Computed values

Q: What does DFT (PBEsol) give for silver diffusing through bulk copper (remark: the same calculation in r2SCAN missed its lab check)?
A: The migration barrier of the pair of substitutional Ag and a vacancy on Cu sites is 0.81 eV.

Q: What does r2SCAN meta-GGA give for Ag interface diffusion at the Cu(111) ∥ TaN(0001) CSL interface (WC-type TaN, Ta termination) (4:3 lattice match, 30° rotation, strains of -0.6% and -0.6% in TaN) (remark: this method missed its lab check; an idealized interface)?
A: The migration barrier of the pair of substitutional Ag and a vacancy on Cu sites (along [-101]) is 0.71 eV and the migration barrier of the pair of substitutional Ag and a vacancy on Cu sites (along [1-21]) is 0.71 eV.